[DFT-r2SCAN] Mn2VS4 (P-1): centroid of the phonon DOS = 221 cm^-1, Debye temperature from the mean phonon frequency = 425 K, widest gap in the phonon density of states = 0 cm^-1, zero-point energy = 41.2 meV atom⁻¹, constant-volume specific heat (Cv, 298 K) = 0.543 kJ/(kg K)
[DFT-r2SCAN] ordered Hf0.5Zr0.5O2 (Cmmm): static dielectric constant ε_0 = 29.9 [expt.: Hf0.5Zr0.5O2 (alloy, Pca21): static permittivity = 33.66 (at 100 kHz, 12 nm ALD ferroelectric film between TiN electrodes, annealed at 500 °C, from butterfly-shaped voltage sweep, capacitance-voltage)]
[r2SCAN+U and HSE06] MgFe(SeO4)2 (I-4m2): highest transverse thin-film piezoelectric coefficient e_31,f = 0.37 C m⁻², highest figure of merit for piezoelectric energy harvesting = 1.6 GPa
[HSE06 + spin-orbit coupling] Zr2Ru3Sb2 (R3m), holes: Seebeck coefficient at 600 K and a carrier concentration of 1e+18 cm⁻³ = 561 μV/K, Seebeck coefficient at 600 K and a carrier concentration of 1e+19 cm⁻³ = 365 μV/K, Seebeck coefficient at 600 K and a carrier concentration of 1e+20 cm⁻³ = 188 μV/K, Seebeck coefficient at 600 K and a carrier concentration of 1e+21 cm⁻³ = 62 μV/K
[r2SCAN+U] Zn2Al3CrO8 (R-3m): average on-site IFC (Zn) = 190 N/m, average on-site IFC (Al) = 323 N/m, average on-site IFC (Cr) = 438 N/m, average on-site IFC (O) = 273 N/m
[DFT-r2SCAN] TaPt2 (Cmcm): max. phonon frequency = 191 cm^-1, centroid of the phonon DOS = 115 cm^-1, Debye temperature from the mean phonon frequency = 221 K, widest gap in the phonon density of states = 0 cm^-1, zero-point energy = 21.4 meV atom⁻¹, constant-volume specific heat (Cv, 298 K) = 0.127 kJ/(kg K)
[DFT-r2SCAN] Na2SiO3 (Cmc2_1): rms displacement u_rms of O along [100] at T = 298 K = 0.102 Å, u_rms(O) along b at 298 K = 0.100 Å, √⟨u_c²⟩ of O at 298 K = 0.093 Å
[r2SCAN+rVV10] MnPS3 (P-31m), at 600 K: κ_lat = 2.3 W/mK, monoisotopic lattice thermal conductivity = 2.3 W/mK, lattice contribution to the thermal conductivity with 100 nm grains = 1.8 W/mK, lattice thermal diffusivity (D_lat) = 1.2 mm²/s, isochoric heat capacity Cv = 1.94 MJ/(m³ K), heat-capacity-weighted phonon–phonon linewidth in per cent of frequency = 4.4
[DFT-r2SCAN] MgMo2O7 (P2_1/c) (remark: without LO-TO splitting): maximum zone-center phonon frequency (no LO-TO splitting) = 1031 cm^-1
[DFT-r2SCAN] ZnBeS2 (P3m1), at 600 K: single-grain lattice thermal conductivity κ_l (a axis, 100 nm grain) = 7.7 W/mK, intragrain lattice thermal conductivity along b for a grain size of 100 nm = 7.7 W/mK, lattice contribution to the thermal conductivity along c within one grain of size 100 nm = 4.4 W/mK
[r2SCAN and r2SCAN+rVV10] Ga2I3 (P21/c): static dielectric constant ε_0 = 22.7
[DFT-r2SCAN] poitevinite (CuSO4·H2O): average on-site IFC (Cu) = 205 N/m, average on-site IFC (H) = 258 N/m, average on-site IFC (S) = 1196 N/m, average on-site IFC (O) = 408 N/m
[r2SCAN+rVV10] NaInBr4 (P2_12_12_1): average on-site IFC (Na) = 20 N/m, average on-site IFC (In) = 174 N/m, average on-site IFC (Br) = 66 N/m
[r2SCAN+U and HSE06] BaCr(AsO4)2 (C2/m): frequency of the most intense IR-active phonon = 737 cm^-1, integrated molar absorption coefficient of the strongest IR band = 2877 km/mol, total integrated IR intensity = 11603 km/mol, maximum polar LO phonon wavenumber = 920 cm^-1
[r2SCAN and r2SCAN+rVV10] Tl2CS3 (C2/c): optical dielectric constant = 7.16, ε_ion = 12.3, optical refractive index = 2.67, linear birefringence = 0.324, reflectance R (hν < E_g) = 0.208, high-frequency polarizability α_∞ = 22.8 Å³ per formula unit
[HSE06 + spin-orbit coupling] CsCuS4 (P2_12_12_1), electron transport: Seebeck coefficient at 900 K and a carrier concentration of 1e+18 cm⁻³ = -789 μV/K, Seebeck coefficient at 900 K and a carrier concentration of 1e+19 cm⁻³ = -590 μV/K, Seebeck coefficient at 900 K and a carrier concentration of 1e+20 cm⁻³ = -391 μV/K, Seebeck coefficient at 900 K and a carrier concentration of 1e+21 cm⁻³ = -189 μV/K
[DFT-r2SCAN] Mn2GaCr3S8 (R-3m), at 600 K: single-grain lattice thermal conductivity κ_l (a axis, 100 nm grain) = 3.2 W/mK, intragrain lattice thermal conductivity along b for a grain size of 100 nm = 3.2 W/mK, lattice contribution to the thermal conductivity along c within one grain of size 100 nm = 3.0 W/mK
[r2SCAN+rVV10] K2SiP2 (Ibam), at 600 K: phonon frequency at 50% of cumulative κ_lat (grain size 100 nm) = 66 cm^-1, phonon frequency at 90% of cumulative κ_lat (grain size 100 nm) = 340 cm^-1
[DFT-r2SCAN] Ba4OF6 (P4_2/nmc): volume = 21.5 Å³/atom
[DFT-r2SCAN] YRuO3 (Pnma): pressure coefficient dω/dp of the highest optical phonon = 5.6 cm-1/GPa, mode Grüneisen parameter γ(ω_max) = 1.74, minimum Grüneisen coefficient of vibrational modes with wavenumbers of at least 50 cm-1 = 0.6, bulk modulus (K) = 197 GPa
[r2SCAN+rVV10] La4N2Te2Se (C2/m), at 300 K: median group velocity v_g of the heat carriers in the direction of maximum thermal conductivity = 1.5 km s⁻¹, median lifetime of phonons carrying heat along the best-conducting direction = 8.7 ps
[DFT-r2SCAN] PdBi (P63/mmc): Pd-projected mean phonon frequency = 107 cm^-1, Bi-projected mean phonon frequency = 80 cm^-1
[DFT-r2SCAN] Gd2SnS5 (Pbam) (remark: may be too low, without LO-TO splitting): max. phonon frequency = 347 cm^-1
[DFT-r2SCAN] B2 TiCo: Ti-projected mean phonon frequency = 235 cm^-1, Co-projected mean phonon frequency = 182 cm^-1
[DFT-r2SCAN] MnInAlS4 (I-4): average on-site IFC (Mn) = 110 N/m, average on-site IFC (In) = 164 N/m, average on-site IFC (Al) = 200 N/m, average on-site IFC (S) = 140 N/m
[PBEsol + spin-orbit coupling] CaBi (P6_3/mmc): highest phonon energy ħω_max = 21 meV
[r2SCAN+rVV10] olivine-type CaYbInS4, at 600 K: phonon frequency at which cumulative κ_lat reaches 50% of the total = 32 cm^-1, phonon frequency at which cumulative κ_lat reaches 90% of the total = 116 cm^-1
[r2SCAN+U] Ca2MnTaO6 (P2_1/m): rms displacement u_rms of Ca along [100] at T = 298 K = 0.082 Å, u_rms(Ca) along b at 298 K = 0.086 Å, √⟨u_c²⟩ of Ca at 298 K = 0.080 Å, rms displacement u_rms of Mn along [100] at T = 298 K = 0.065 Å, u_rms(Mn) along b at 298 K = 0.060 Å, √⟨u_c²⟩ of Mn at 298 K = 0.069 Å
[HSE06 + spin-orbit coupling] Na3Ir(NO2)6 (R-3m), holes: (PF/τ)_max (300 K) = 16 ×10¹⁰ W/(m K² s), (PF/τ)_max (600 K) = 21 ×10¹⁰ W/(m K² s), (PF/τ)_max (900 K) = 22 ×10¹⁰ W/(m K² s)
[DFT-r2SCAN] Ga2GeSe (I-42d): linear thermal expansion coefficient α_a at 300 K = 8.9 ppm/°C, axial thermal expansivity (1/b)(db/dT) at 300 K = 8.9 ppm/°C, linear thermal expansion coefficient along the c axis at 300 K = 8.9 ppm/°C
[r2SCAN + spin-orbit coupling] Ba2CaB6O12 (R-3c), holes: (PF/τ)_max (300 K) = 15 ×10¹⁰ W/(m K² s), (PF/τ)_max (600 K) = 17 ×10¹⁰ W/(m K² s), (PF/τ)_max (900 K) = 17 ×10¹⁰ W/(m K² s)
[r2SCAN+rVV10] V3MoS8 (Cm): vibrational Helmholtz energy A_vib at 50 K = 52 meV atom⁻¹, vibrational Helmholtz energy A_vib at 100 K = 50 meV atom⁻¹, vibrational Helmholtz energy A_vib at 200 K = 40 meV atom⁻¹, vibrational Helmholtz energy A_vib at 298 K = 22 meV atom⁻¹, vibrational Helmholtz energy A_vib at 600 K = -74 meV atom⁻¹, vibrational Helmholtz energy A_vib at 1000 K = -258 meV atom⁻¹